crystal & system & functional & remark & result \\
\hline
bare Au(111) substrate & ordered monolayer of C6H6O (R-OH → RO* + ½ H2, R = phenyl), packing density 4.58 molecules/nm², 2 per supercell & optB88-vdW on rev-vdW-DF2 geometries & this kind of calculation missed its lab check; such changes were mostly too negative; noisy by about 0.05 eV; without the herringbone reconstruction & change in work function on coating -0.58 eV \\
uncoated beta-Ga$_{2}$O$_{3}$(010) & ordered monolayer of the thiol C12H26S (R-SH → RS* + H*, R = dodecyl, H* on a surface anion), packing density 2.91 molecules/nm², 2 per supercell & BEEF-vdW on rev-vdW-DF2 geometries & this kind of calculation missed its lab check; such changes were mostly too negative & change in work function on coating (the step in the vacuum level, with no band bending) -1.20 eV \\
bare TiN(100) surface & ordered monolayer of the carboxylic acid C19H38O2 (R-COOH → RCOO* + ½ H2, R = octadecyl), packing density 3.74 molecules/nm², 1 per supercell & r²SCAN+rVV10 on rev-vdW-DF2 geometries & this kind of calculation missed its lab check; such changes were mostly too negative & change in work function on coating 0.25 eV \\
4H-polytype SiC(0001) with every topmost Si atom bearing one OH & ordered monolayer of the aminosilane C11H19NSi (O-H* + R-SiMe2(NMe2) → O-SiMe2R* + HNMe2, R = benzyl), packing density 2.04 molecules/nm², 1 per supercell & r²SCAN+rVV10 on rev-vdW-DF2 geometries & this kind of calculation missed its lab check; on the hexagonally stacked one of this polytype's two terraces; such changes were mostly too negative; the uncoated slab has two close forms, which differ in work function & change in work function on coating (the step in the vacuum level, with no band bending) 0.30 eV \\
bare Pt(111) substrate & ordered monolayer of the phosphonic acid C18H39O3P (R-PO(OH)2 → RPO3H* + ½ H2, R = octadecyl), packing density 5 molecules/nm², 1 per supercell & optB88-vdW on rev-vdW-DF2 geometries & this kind of calculation missed its lab check; such changes were mostly too negative; noisy by about 0.05 eV; includes a rearrangement of the surface & change in work function on coating -2.28 eV \\
bare ZrN(100) surface & ordered monolayer of the carboxylic acid C7H6O2 (R-COOH → RCOO* + ½ H2, R = phenyl), packing density 4.77 molecules/nm², 2 per supercell & BEEF-vdW on rev-vdW-DF2 geometries & this kind of calculation missed its lab check; such changes were mostly too negative & change in work function on coating -0.15 eV \\
bare Al(111) substrate & ordered monolayer of the phosphonic acid C6H7O3P (R-PO(OH)2 → RPO3* + H2, R = phenyl), packing density 4.15 molecules/nm², 2 per supercell & rev-vdW-DF2 & this kind of calculation missed its lab check; such changes were mostly too negative; a thicker slab binds a little more weakly & change in work function on coating -1.26 eV \\
bare Ir(111) substrate & ordered monolayer of the thiol C10H5F17S (R-SH → RS* + ½ H2, R = 1H,1H,2H,2H-perfluorodecyl), packing density 2.62 molecules/nm², 1 per supercell & BEEF-vdW on rev-vdW-DF2 geometries & this kind of calculation missed its lab check; such changes were mostly too negative & change in work function on coating -0.45 eV \\
adsorbate-free rutile-type GeO$_{2}$(110) & ordered monolayer of the carboxylic acid C7H6O2 (R-COOH → RCOO* + H*, R = phenyl, H* on a surface anion), packing density 4.2 molecules/nm², 3 per supercell & BEEF-vdW on rev-vdW-DF2 geometries & this kind of calculation missed its lab check; sensitive to the slab's thickness; such changes were mostly too negative & change in work function on coating (the step in the vacuum level, with no band bending) -2.76 eV \\
bare TiC(100) surface & ordered monolayer of the carboxylic acid C13H26O2 (R-COOH → RCOO* + ½ H2, R = dodecyl), packing density 5.36 molecules/nm², 1 per supercell & rev-vdW-DF2 & this kind of calculation missed its lab check; such changes were mostly too negative & change in work function on coating -0.37 eV \\
bare Ta(110) substrate & ordered monolayer of the carboxylic acid C19H38O2 (R-COOH → RCOO* + ½ H2, R = octadecyl), packing density 5.21 molecules/nm², 2 per supercell & rev-vdW-DF2 & this kind of calculation missed its lab check; such changes were mostly too negative; a carboxylate has bent over, and binds through its carbon too & change in work function on coating -1.37 eV \\
bare AlN(10$\bar{1}$0) surface & ordered monolayer of the thiol C6H5F9S (R-SH → RS* + H*, R = 1H,1H,2H,2H-perfluorohexyl, H* on a surface anion), packing density 2.59 molecules/nm², 2 per supercell & rev-vdW-DF2 & this kind of calculation missed its lab check; such changes were mostly too negative & change in work function on coating (the step in the vacuum level, with no band bending) 0.11 eV \\
bare W(110) substrate & ordered monolayer of the carboxylic acid C13H23F3O2 (R-COOH → RCOO* + ½ H2, R = 12,12,12-trifluorododecyl), packing density 3.54 molecules/nm², 1 per supercell & r²SCAN+rVV10 on rev-vdW-DF2 geometries & this kind of calculation missed its lab check; such changes were mostly too negative; a carboxylate has bent over, and binds through its carbon too & change in work function on coating -0.34 eV \\
bare Cu(100) substrate & ordered monolayer of the thiol C6HF5S (R-SH → RS* + ½ H2, R = pentafluorophenyl), packing density 2.63 molecules/nm², 1 per supercell & r²SCAN+rVV10 on rev-vdW-DF2 geometries & this kind of calculation missed its lab check; without the metal adatoms that real thiolates bind; such changes were mostly too negative & change in work function on coating 0.18 eV \\
adsorbate-free rutile-type SnO$_{2}$(110) & ordered monolayer of the thiol C11H24S (R-SH → RS* + H*, R = undecyl, H* on a surface anion), packing density 2.33 molecules/nm², 1 per supercell & rev-vdW-DF2 & this kind of calculation missed its lab check; sensitive to the slab's thickness; such changes were mostly too negative & change in work function on coating (the step in the vacuum level, with no band bending) -1.16 eV \\
bare Ag(111) & ordered monolayer of the alkyne C14H26 (R-C≡CH → RCC* + ½ H2, R = dodecyl), 5.56 molecules per nm², 2 per cell & r²SCAN+rVV10 on rev-vdW-DF2 geometries & this kind of calculation missed its lab check; such changes were mostly too negative & change in work function on coating -1.67 eV \\
bare NiAl(110) surface & ordered monolayer of the carboxylic acid C7H5F9O2 (R-COOH → RCOO* + ½ H2, R = 1H,1H,2H,2H-perfluorohexyl), packing density 3.46 molecules/nm², 2 per supercell & r²SCAN+rVV10 on rev-vdW-DF2 geometries & this kind of calculation missed its lab check; such changes were mostly too negative & change in work function on coating -0.31 eV \\
bare GaN(10$\bar{1}$0) surface & ordered monolayer of the thiol C6H6S (R-SH → RS* + H*, R = phenyl, H* on a surface anion), packing density 2.43 molecules/nm², 2 per supercell & rev-vdW-DF2 & this kind of calculation missed its lab check; such changes were mostly too negative & change in work function on coating (the step in the vacuum level, with no band bending) -0.68 eV \\
bare Nb(110) substrate & ordered monolayer of the phosphonic acid C12H27O3P (R-PO(OH)2 → RPO3H* + ½ H2, R = dodecyl), packing density 4.34 molecules/nm², 1 per supercell & BEEF-vdW on rev-vdW-DF2 geometries & this kind of calculation missed its lab check; such changes were mostly too negative & change in work function on coating -2.22 eV \\
bare α-Al2O3(1-102) & ordered monolayer of the sulfonic acid C4H10O3S (R-SO3H → RSO3* + H*, R = butyl, H* on a surface anion), 2.74 molecules per nm², 2 per cell & rev-vdW-DF2 & this kind of calculation missed its lab check; such changes were mostly too negative & change in work function on coating (the step in the vacuum level, with no band bending) -0.35 eV \\
bare tetragonal SrTiO3(001), SrO-ended & ordered monolayer of the thiol C18H38S (R-SH → RS* + H*, R = octadecyl, H* on a surface anion), packing density 3.3 molecules/nm², 1 per supercell & rev-vdW-DF2 & this kind of calculation missed its lab check; such changes were mostly too negative & change in work function on coating (the step in the vacuum level, with no band bending) 2.40 eV \\
uncoated beta-Mo$_{2}$N(001) & ordered monolayer of the thiol C8H18S (R-SH → RS* + ½ H2, R = octyl), packing density 3.69 molecules/nm², 2 per supercell & BEEF-vdW on rev-vdW-DF2 geometries & this kind of calculation missed its lab check; r2SCAN+rVV10's magnetism here may be an artefact; such changes were mostly too negative & change in work function on coating -0.82 eV \\
bare MgO(100) & ordered monolayer of the sulfonic acid C4H10O3S (R-SO3H → RSO3* + H*, R = butyl, H* on a surface anion), 3.25 molecules per nm², 2 per cell & optB88-vdW on rev-vdW-DF2 geometries & this kind of calculation missed its lab check; such changes were mostly too negative & change in work function on coating (the step in the vacuum level, with no band bending) 1.29 eV \\
bare Ni(111) substrate & ordered monolayer of the phosphonic acid C8H19O3P (R-PO(OH)2 → RPO3H* + ½ H2, R = octyl), packing density 4.81 molecules/nm², 1 per supercell & r²SCAN+rVV10 on rev-vdW-DF2 geometries & this kind of calculation missed its lab check; such changes were mostly too negative & change in work function on coating -1.16 eV \\
unmodified ZrO$_{2}$(001) in the monoclinic phase & ordered monolayer of the sulfonic acid C12H26O3S (R-SO3H → RSO3* + H*, R = dodecyl, H* on a surface anion), packing density 2.48 molecules/nm², 2 per supercell & r²SCAN+rVV10 on rev-vdW-DF2 geometries & this kind of calculation missed its lab check; such changes were mostly too negative; the surface may rebuild to a lower form; includes a rearrangement of the surface & change in work function on coating (the step in the vacuum level, with no band bending) -1.01 eV \\
bare wurtzite ZnO(10-10) & ordered monolayer of the phosphonic acid C12H24F3O3P (R-PO(OH)2 → RPO3H* + H*, R = 12,12,12-trifluorododecyl, H* on a surface anion), 2.39 molecules per nm², 2 per cell & rev-vdW-DF2 & this kind of calculation missed its lab check; such changes were mostly too negative; protons moved, so the layer isn't quite the equation's product & change in work function on coating (the step in the vacuum level, with no band bending) 0.89 eV \\
bare RuO$_{2}$(110) surface & ordered monolayer of the amine C4H11N (R-NH2 → RNH2*, R = butyl), packing density 5.1 molecules/nm², 2 per supercell & r²SCAN+rVV10 on rev-vdW-DF2 geometries & this kind of calculation missed its lab check; r2SCAN+rVV10's magnetism here may be an artefact; such changes were mostly too negative; without spin, though the layer may be magnetic & change in work function on coating -2.77 eV \\
adsorbate-free rutile-type TiO$_{2}$(110) & ordered monolayer of the phosphonic acid C11H23O3P (R-PO(OH)2 → RPO3H* + H*, R = undec-10-enyl, H* on a surface anion), packing density 5.23 molecules/nm², 2 per supercell & r²SCAN+rVV10 on rev-vdW-DF2 geometries & this kind of calculation missed its lab check; sensitive to the slab's thickness; such changes were mostly too negative; not every molecule is bonded to the surface; protons moved, so the layer isn't quite the equation's product & change in work function on coating (the step in the vacuum level, with no band bending) -1.14 eV \\
bare Ru(0001) & ordered monolayer of the thiol C6HF5S (R-SH → RS* + ½ H2, R = pentafluorophenyl), 3.17 molecules per nm², 2 per cell & optB88-vdW on rev-vdW-DF2 geometries & this kind of calculation missed its lab check; such changes were mostly too negative; noisy by about 0.05 eV; a ring has leant over, and binds through its carbons & change in work function on coating 0.22 eV \\